DFT results

We ran r2SCAN meta-GGA on the (100) facet of Y7Au2Te2 in Imm2 (Y7Au2Te2-terminated, with Y7Au2Te2 beneath) and found that its surface energy γ is 1.08 J m⁻². When the Eu_Mg defect in olivine-type magnesium thioaluminate is calculated with HSE06 hybrid DFT, the donor level (0/+) above Ev is 1.39 eV and the donor ionization energy (0/+) is 2.67 eV. We ran r²SCAN+rVV10 on the (001) surface of Ag2CdSnS4 in I-42m (ending in half a plane of Ag over 2 S) and found that its surface energy γ is 0.40 J m⁻². When the (10-10) surface of BaSr2MgSi2O8 in P-3m1 (ending in half a plane of BaMg over 2 O and SrSiO2) is calculated with r2SCAN meta-GGA, the Δz of surface Mg (positive away from the slab center) is -0.42 Å and the Δz of surface Ba (positive away from the slab center) is -0.34 Å. When the (100) facet of C15 YFe2 (terminated by a half-occupied layer of Fe, with Y beneath) is calculated with r2SCAN meta-GGA, the local magnetic moment of the topmost Fe atoms is 2.89 μB and the local magnetic moment of the topmost Y atoms is 0.42 μB. When the Si_Ge defect in Ca2GeSiN4 in I-4 (in equilibrium with the competing phases the host would decompose into) is calculated with r²SCAN with HSE06 band edges (remark: further charges may be stable), the defect formation energy of the 0 charge state for EF at the valence band edge is -0.04 eV. We ran HSE06 hybrid DFT on the (110) surface of CuCoF4 in Cmmm (ending in F over Cu, from the bulk band edges) and found that its ionisation energy is 8.06 eV. We ran r²SCAN+U on a random alloy of Sr3Fe3Nb0.8Sb0.2Si2O14 in P321 and found that its E_form is -2.75 eV/atom.